Computed values

formula  symmetry  observed  method  remark  E_f [eV per atom]
trigonal platinum palladium telluride Pt2PdTe6  P-31m  -  HSE06 hybrid DFT  doubtful: it includes the strain energy of another functional's geometry  -0.47
monoclinic CsCuCdSeS  C2/m  -  PET-OMAD-S (machine-learned potential)  -  -0.68
VO  R-3m  VO (cubic, Fm-3m): formation enthalpy -432 kJ/mol  r2SCAN meta-GGA  -  -1.84
orthorhombic intermetallic Ru5CoAl6  Cmmm  -  r2SCAN+rVV10  doubtful: it includes the strain energy of another functional's geometry  -0.67
tetragonal thallium monosulfide  I4/mcm  formation enthalpy -52.72 kJ/mol (298 K)  PET-OMAD-S (machine-learned potential)  -  -0.22
tetragonal intermetallic CaGa3Al  I4mm  -  r2SCAN meta-GGA  -  -0.37
hexagonal titanium platinum germanide Ti6PtGe2  P-62m  -  r2SCAN meta-GGA  -  -0.67
tetragonal Sr3Sc2O5Te  P4/mmm  -  HSE06 hybrid DFT  -  -3.07